First-principles data

Nb3Ta2N5 in Cm
functional: rSCAN
remark: doubtful: it includes the strain energy of another functional's geometry
heat of formation: -1.3 eV atom⁻¹

tetragonal VW2Ge3Si3 in I4mm
functional: vdW-DF-cx
remark: doubtful: it includes the strain energy of another functional's geometry
heat of formation: -0.2 eV atom⁻¹

triclinic ReSTe in P-1
functional: rVV10
heat of formation: -0.3 eV atom⁻¹

monoclinic PtSbAs in P21/c
functional: DFT (LDA)
remark: doubtful: it includes the strain energy of another functional's geometry
heat of formation: -0.4 eV atom⁻¹

orthorhombic Cu4Bi4Hf2O8SeS3 in Amm2
functional: DFT-PBEsol
heat of formation: -1.5 eV atom⁻¹

orthorhombic CuGe3As4 in Pmn21
functional: DFT-r2SCAN
heat of formation: 0.0 eV atom⁻¹

trigonal CaAg2S2 in P-3m1
functional: TM
remark: doubtful: it includes the strain energy of another functional's geometry
heat of formation: -0.9 eV atom⁻¹

orthorhombic Ge2SeTe in Pmc21
functional: OFR2
remark: doubtful: it includes the strain energy of another functional's geometry
heat of formation: -0.1 eV atom⁻¹

orthorhombic Sn3Ge3N8 in Imm2
functional: SevenNet-l3i5+D3(BJ) (machine-learned potential)
heat of formation: 0.0 eV atom⁻¹

MgRh4Ge6 in I-42m
functional: DFT-r2SCAN
heat of formation: -0.5 eV atom⁻¹

monoclinic Ba2CuAsO in P21/m
functional: DFT-r2SCAN
heat of formation: -1.6 eV atom⁻¹

tetragonal TaNbCrRu in P4mm
functional: DFT-PBEsol
heat of formation: -0.2 eV atom⁻¹